CaPd2As2, thin (100)-oriented layer, slab thickness of about 9 Å, indexed in the ordered cell, As atoms nearest the surface replaced with P by WC → electron work function 3.84 eV
IrSi2, thin (111)-oriented layer, ≈10 Å thick, Si → Ge substitution at the outermost Si sites by DFT-PBEsol (remark: doubtful) → electron work function 4.63 eV
hexagonal ZrRuP (10-10), 16.7 Å thin film by DFT-PBEsol → electron work function 3.56 eV
monoclinic HfSnS2Se2 (#6), 2D form, 2 monolayers by rev-vdW-DF2 (remark: doubtful) → electron work function 6.27 eV
orthorhombic CoPt2Ni (110) (#47), 8.7 Å thin film by DFT-PBE → electron work function 5.25 eV
tetragonal Na5SrCaP3 (100) (#119), 7.4 Å thin film by DFT-PBE (remark: doubtful: the cell's symmetry or starting geometry may have kept it from a lower structure) → electron work function 2.79 eV
WMoSi4 (Cmme), (110) surface, 7.8 Å film by rev-vdW-DF2 → electron work function 5.02 eV
orthorhombic TiSi (100) (#65), 7.2 Å thin film by DFT (LDA) → electron work function 4.14 eV
BaPtSi, (001) film, about 10 Å thick (on the ordered crystal's own axes) by DFT-PBE → electron work function 3.01 eV
hexagonal Lu (0001) (#194), 16.1 Å thin film by DFT-PBEsol → electron work function 3.44 eV [experiment: Lu (P63/mmc): work function 3.15 eV]
beta-MoGe2 (001) (#139), 16.4 Å thin film by rSCAN → electron work function 4.55 eV
rhombohedral CoNiGe2Si2 (11-20) (#160), 5.8 Å thin film by DFT-PBE → electron work function 4.73 eV
cubic Si2C (001) (#227), 4.0 Å thin film by DFT-PBEsol → electron work function 4.23 eV
GeSe, substitutional bromine impurity at the selenium site (Br_Se) in a sheet, substitution level 1/18 by RPBE → electron work function 3.22 eV
monoclinic Sn3SeTe2 (010) (#12), 19.7 Å thin film by DFT-r2SCAN → electron work function 4.16 eV
Cu3Zn2 (Immm), (001) surface, 20.0 Å film by DFT-PBE → electron work function 4.40 eV
monoclinic NbWTe4 (#8), 2D form, 3 monolayers by DFT-r2SCAN → electron work function 5.05 eV
LaFe2P2, thin (101)-oriented layer, slab thickness of about 7 Å, indexed in the ordered cell, P atoms nearest the surface replaced with Bi by DFT-PBE → electron work function 4.27 eV
cubic PbLi2Sn (110) (#225), 9.9 Å thin film by WC → electron work function 3.48 eV
O3-NaCoO2 (R-3m), (11-20) surface, 4.3 Å film by DFT-PBE → electron work function 3.27 eV
rhombohedral InVC2 (11-20) (#160), 5.1 Å thin film by DFT-PBEsol → electron work function 4.08 eV
PtNiGe2 (Pmn21), (010) surface, 16.7 Å film by RPBE → electron work function 4.36 eV
L11 PtCu (10-10) (#166), 6.2 Å thin film by DFT-PBEsol → electron work function 5.26 eV
trigonal HfWN2 (10-10) (#164), 10.1 Å thin film by DFT-PBEsol → electron work function 3.25 eV
tetragonal TaVRu2 (110) (#123), 8.3 Å thin film by DFT-PBEsol → electron work function 4.80 eV
orthorhombic FeSb2 (010) (#58), 6.5 Å thin film by WC → electron work function 4.62 eV
hexagonal CoCu (11-20) (#187), 7.4 Å thin film by WC → electron work function 4.33 eV
tetragonal TiZrC2 (110) (#123), 11.4 Å thin film by DFT-PBE → electron work function 4.11 eV
B19 MoIr (100) (#51), 13.4 Å thin film by r2SCAN+rVV10 → electron work function 4.89 eV
V3S4 (P63/m), (0001) surface, 4.8 Å film by DFT-r2SCAN → electron work function 4.68 eV
rhombohedral Sn2SeTe (11-20) (#166), 6.6 Å thin film by DFT-PBE → electron work function 4.33 eV
CrP, thin (100)-oriented layer, ca. 8 Å thick by DFT-PBE → electron work function 4.89 eV